Calculated properties

interstitial H in amorphous Ga2O3, 180-atom sample no. 7 by DD-PBE0 + transition-state theory with r2SCAN prefactors (remark: a learned potential made the glass; the activation energy is too high, to judge by measurements) → activation energy for defect diffusion (charge +1, 100–400 °C) 1.24 eV, lg(D_0 / cm² s⁻¹), charge state +1, Arrhenius fit over 100–400 °C -1.7
oxygen vacancy (V_O) in low-density amorphous InGaZnO₄ (ρ = 5.53 g/cm³), 168-atom supercell, sample 3 by HISS + transition-state theory with r2SCAN prefactors (remark: a learned potential made the glass; not checked against measurements; corrected for the glass's own relaxation) → activation energy for defect diffusion (charge +2, 100–400 °C) 1.52 eV, lg(D_0 / cm² s⁻¹), charge state +2, Arrhenius fit over 100–400 °C 0.4
interstitial hydrogen in amorphous indium gallium zinc oxide (In:Ga:Zn = 3:2:1), 174-atom supercell, sample 2 by DD-PBE0 + transition-state theory with r2SCAN prefactors (remark: a learned potential made the glass; the activation energy is too high, to judge by measurements) → activation energy for defect diffusion (charge +1, 100–400 °C) 1.02 eV, lg(D_0 / cm² s⁻¹), charge state +1, Arrhenius fit over 100–400 °C -1.8
an O vacancy in amorphous In-Ga oxide (In:Ga = 1:5), 180-atom sample no. 3 by HISS + transition-state theory with r2SCAN prefactors (remark: a learned potential made the glass; not checked against measurements; corrected for the glass's own relaxation) → activation energy for defect diffusion (charge +2, 100–400 °C) 2.10 eV, lg(D_0 / cm² s⁻¹), charge state +2, Arrhenius fit over 100–400 °C -0.9
interstitial H in amorphous In-Ga oxide (In:Ga = 3:1), mean over samples by HSE06 + transition-state theory with r2SCAN prefactors (remark: a learned potential made the glass; the activation energy is too high, to judge by measurements) → activation energy for defect diffusion (charge +1, 100–400 °C) 1.22 eV
an O vacancy in amorphous In-Zn oxide (In:Zn = 1:2), 156-atom sample no. 5 by DD-PBE0 + transition-state theory with r2SCAN prefactors (remark: a learned potential made the glass; not checked against measurements; the highest saddle's energy is only estimated) → activation energy for defect diffusion (charge +2, 100–400 °C) 1.04 eV, lg(D_0 / cm² s⁻¹), charge state +2, Arrhenius fit over 100–400 °C -1.6